crystal, case, functional, remark, out-of-plane internal field E_int in the film (positive if parallel to the polarization) [MV/cm]
hexagonal wurtzite Al0.67Sc0.33N(0001) slab between the Ti-terminated (111) surfaces of two TiN electrodes shorted together, "8 cation layers, zigzag-chain ordered alloy, rock-salt TiN lattice-matched to the film, abrupt monodomain, interfacial electrode metal plane at the top interface substituted by W, polarization directed away from the top interface", TASK on r2SCAN+rVV10 geometries, not checked against measurements; the electrode is strained by up to 5.6%; an electrode reconstructed, 6.0
"MFM capacitor at 0 V (ferroelectric: tetragonal P4mm PbZr0.5Ti0.5O3 (001), both electrodes: Al (001))", "16 cation planes thick, ending in (Zr,Ti)O2 below and PbO above, ordered alloy, fcc Al strained to fit the film, abrupt single-domain model, polarized toward the top interface", TASK on r2SCAN+rVV10 geometries, "not checked against measurements; an electrode reconstructed; carriers spilled into the film in r2SCAN+rVV10, so barriers and fields reflect a pinned band edge, not the interface", 3.9
a shorted capacitor of polar (Pca21) HfO2 (001) between Zr(0001) electrodes, "8 cation planes thick, hcp Zr strained to fit the film, abrupt single-domain model, polarization counted from cubic fluorite", RPBE on r2SCAN+rVV10 geometries, not checked against measurements; the electrode is strained by up to 7.1%; an electrode reconstructed, 1.4
short-circuited Mo(110)/wurtzite Al0.67Sc0.33N(0001)/Mo(110) capacitor, "8 cation planes thick, ordered alloy with zigzag chains of the rarer cation, bcc Mo strained to fit the film, abrupt single-domain model, with 1 N removed and 1 O added for each outermost cation at its top interface, polarized toward the top interface", TASK on r2SCAN+rVV10 geometries, not checked against measurements, 0.0
a shorted capacitor of polar (Pca21) Hf0.5Zr0.5O2 (001) between Ta(001) electrodes, "8 cation planes thick, ordered alloy, bcc Ta strained to fit the film, abrupt single-domain model, polarization counted from cubic fluorite", r2SCAN+rVV10, not checked against measurements, -1.7
a shorted capacitor of polar (Pca21) ZrO2 (001) between N-ended TiN(111) electrodes, "8 cation planes thick, rock-salt TiN strained to fit the film, abrupt single-domain model, polarization counted from cubic fluorite", PBEsol on r2SCAN+rVV10 geometries, not checked against measurements; an electrode reconstructed, 8.8
a shorted capacitor of polar (Pca21) HfO2 (001) between Mo(110) electrodes, "8 cation planes thick, bcc Mo strained to fit the film, abrupt single-domain model, polarization counted from cubic fluorite", LDA on r2SCAN+rVV10 geometries, not checked against measurements, 2.4
(001)-oriented polar orthorhombic HfO2 (space group Pca2_1) between short-circuited tungsten-terminated WN(0001) electrodes, "sharp-interface monodomain model, 8 cation planes, WN (NiAs prototype) strained to the film's in-plane cell, cubic fluorite reference for P", RPBE on r2SCAN+rVV10 geometries, not checked against measurements; the electrode is strained by up to 6.7%, 2.8
"MFM capacitor at 0 V (ferroelectric: tetragonal P4mm PbTiO3 (001), both electrodes: Fe (001))", "17-cation-layer film, TiO2 termination, bcc-Fe strained to the film lattice, abrupt monodomain model", RPBE on r2SCAN+rVV10 geometries, "not checked against measurements; carriers spilled into the film in r2SCAN+rVV10, so barriers and fields reflect a pinned band edge, not the interface", -1.4
a shorted capacitor of tetragonal (P4mm) PbZr0.5Ti0.5O3 (001) between Pd(001) electrodes, "16 cation planes thick, ending in (Zr,Ti)O2 below and PbO above, ordered alloy, fcc Pd strained to fit the film, single domain, polarized away from the top interface", TASK on r2SCAN+rVV10 geometries, not checked against measurements; an interface reacted, -4.2
(001)-oriented polar orthorhombic Hf0.5Zr0.5O2 (space group Pca2_1) between short-circuited nitrogen-terminated TiN(111) electrodes, "t = 8 cation layers, ordered alloy, B1 TiN strain-matched to the film, abrupt monodomain model, P = 0 for cubic fluorite, 1/2 excess H per outermost cation at the top interface, P pointing from bottom to top", r2SCAN+rVV10, not checked against measurements; an electrode reconstructed, 7.3
zero-bias MIM junction of FE ZrO2(111) (Pca2_1) with Ru(0001) on both sides, "8 cation layers, hexagonal close-packed Ru strained into lattice match with the film, sharp-interface monodomain model, P relative to Fm-3m fluorite", LDA on r2SCAN+rVV10 geometries, not checked against measurements, 1.1
a shorted capacitor of polar (Pca21) Hf0.5Zr0.5O2 (001) between RuAl(110) electrodes, "8 cation planes thick, ordered alloy, CsCl-type RuAl strained to fit the film, abrupt single-domain model, polarization counted from cubic fluorite, with 1/2 O removed and 1/2 N added for each outermost cation at its top interface, polarized away from the top interface", LDA on r2SCAN+rVV10 geometries, not checked against measurements, 0.1
zero-bias MIM junction of FE ZrO2(001) (Pca2_1) with Ag(111) on both sides, "8 cation monolayers, single-domain state, abrupt contacts to face-centred cubic Ag strained onto the film, P defined relative to centrosymmetric cubic fluorite", LDA on r2SCAN+rVV10 geometries, not checked against measurements; the electrode is strained by up to 5.3%, -0.4
a shorted capacitor of tetragonal (P4mm) PbTiO3 (001) between SrO-ended SrRuO3(001) electrodes, "17 cation planes thick, ending in TiO2, cubic perovskite SrRuO3 strained to fit the film, abrupt single-domain model, with Nb in place of all the outermost cations at its top interface, polarized away from the top interface, reached by spontaneous reversal from the opposite polarity", LDA on r2SCAN+rVV10 geometries, "not checked against measurements; sensitive to the k-mesh; carriers spilled into the film in r2SCAN+rVV10, so barriers and fields reflect a pinned band edge, not the interface", -1.6
short-circuited Al(111)/wurtzite Al0.86Sc0.14N(0001)/Al(111) capacitor, "thickness 8 cation planes, cation-ordered alloy (zigzag chains of the less abundant cation), fcc-Al strained in plane to the ferroelectric, atomically sharp interfaces, monodomain", RPBE on r2SCAN+rVV10 geometries, not checked against measurements; an electrode reconstructed, 1.3